Within HISS+SOC, V2CSb (space group P63/mmc) (biaxially strained by +4.5% in the (0001) plane, cell otherwise fixed) is found to have a theoretical VBM–CBM gap of 0.0 eV.

ZnCd4Se3STe (space group C2) (C2 configuration, 50% heteroatomic pairs) was studied in Stillinger-Weber (force field), where its speed of sound (shear waves, polycrystal) equals 2.254 km s⁻¹ and its θ_D from elastic constants equals 248.8 K.